Simulation summary

| crystal | space group | case | method | result |
|---|---|---|---|---|
| Hf15VO32 | P1, #1 | - | r²SCAN | cell volume per atom 11 A^3/atom |
| TiNb2 | Cmcm | (001) surface | PBEsol | work function 4.6 eV |